DFT results

Within r²SCAN molecular dynamics, the recoil ejection of MoBr from the surface of initially bare Mo(110), then modified (added Br: 3.6 per nm²) (kick along the outward normal to the group MoBr as a whole with ligands that it shared with its neighbours, which has 10 Mo-Mo and 2 Br-Mo bonds to the surface and whose Mo lies 2.07 Å below the highest atom, 0.84 nm² cell at 0 K, one trajectory after a recoil of 9.744 eV) is found to have a spin magnetic moment within the atom-centered spheres of the MoBr at 169.7 fs into the trajectory of 3.90 μ_B, a spin magnetic moment within the atom-centered spheres of the MoBr at 229.36 fs into the trajectory of 4.04 μ_B and a spin magnetic moment within the atom-centered spheres of the MoBr at 313.36 fs into the trajectory of 4.05 μ_B.